Q: What does DFT-LDA give for Ba2 Se3 Sr2 Te1 (Pmmm, no. 47)?
A: The energy of formation is -2.10 eV/atom.

Q: What does rVV10 give for HfTi2TaS2Te5Se (Pm)?
A: The energy of formation is -0.83 eV/atom.

Q: What does DFT (PBEsol) give for B8P2As2Bi3Sb (Pm)?
A: The energy of formation is 0.40 eV/atom.

Task: estimate the HSE06 hybrid DFT result for B6 Ta1 W2 (R-3m, no. 166) (remark: doubtful: it includes the strain energy of another functional's geometry).
Answer: energy of formation -0.29 eV/atom

Q: What does DFT-LDA give for Cd2 S3 Se2 Zn3 (R3m, no. 160)?
A: The energy of formation is -0.70 eV/atom.

Task: estimate the BEEF-vdW result for MoRh3Zn2 (P4/mmm) (remark: doubtful: it includes the strain energy of another functional's geometry).
Answer: energy of formation -0.30 eV/atom

Q: What does GAM give for Se1 Te2 Zn3 (Cc, no. 9) (remark: doubtful: it includes the strain energy of another functional's geometry)?
A: The energy of formation is -0.37 eV/atom.

Q: What does PET-MAD-S 1.6 (machine-learned potential) give for ordered In0.6Al0.4P (C2/m, no. 12)?
A: The energy of formation is -0.20 eV/atom.

Task: estimate the DFT (PBEsol) result for Mg1 Ni1 Si1 (Pnma, no. 62).
Answer: energy of formation -0.48 eV/atom

Q: What does DFT (PBEsol) give for Ti6Ni7 (R-3m)?
A: The energy of formation is -0.40 eV/atom.

Q: What does MS2 give for Rh3In2S2 (R-3m)?
A: The energy of formation is -0.54 eV/atom.

Q: What does r2SCAN meta-GGA give for Br1 Cl3 I2 Rb2 Te1 (Cm, no. 8)?
A: The energy of formation is -1.30 eV/atom.